Simulation summary

With DD-PBE0 on HSE06 geometries, we obtain for a vacancy of Hf in monoclinic HfO2 in P21/c (charge -1, spin 1/2, about C1 symmetry, nucleus: Hf with 7 O at 2.02 to 2.26 Å, 3.1 Å from the atom with the most spin) (remark: the state is in doubt; the isotropic part lacks core polarization) a ¹⁷⁷Hf Fermi contact hyperfine interaction of -5.12 MHz and a ¹⁷⁷Hf dipolar HFC A_dip (A∥ = A_iso + 2A_dip) of 0.54 MHz.

Calculations on the vacancy-H pair (v_O–H_i) in monoclinic hafnium zirconate (HfZrO4) in Pc, no. 7 (polar orthorhombic phase, Hf and Zr in alternate (001) planes, charge -2, spin 1/2, on the O site with 1 Hf and 2 Zr at a mean 2.11 Å, about C1 symmetry, nucleus: Hf with 1 H at 2.02 Å and 6 O at 2.03 to 2.19 Å, 3.7 Å from the atom with the most spin) with DD-PBE0 on HSE06 geometries (remark: hardly checked against measurements for such a metal; the isotropic part lacks core polarization) yield a ¹⁷⁷Hf Fermi contact hyperfine interaction of 15.9 MHz and a ¹⁷⁷Hf dipolar HFC A_dip (A∥ = A_iso + 2A_dip) of 1.48 MHz.

Calculations on Al incorporated on the Si sublattice in tetragonal hafnium(IV) silicate (HfSiO4) in I41/amd, no. 141 (charge 0, spin 1/2, about Cs symmetry, nucleus: Hf with 8 O at 2.09 to 2.35 Å, 2.35 Å from the atom with the most spin) with PBEsol on HSE06 geometries (remark: a lower, rearranged state exists; the isotropic part lacks core polarization) yield a ¹⁷⁷Hf Fermi contact hyperfine interaction of -7.73 MHz and a ¹⁷⁷Hf dipolar HFC A_dip (A∥ = A_iso + 2A_dip) of -0.35 MHz.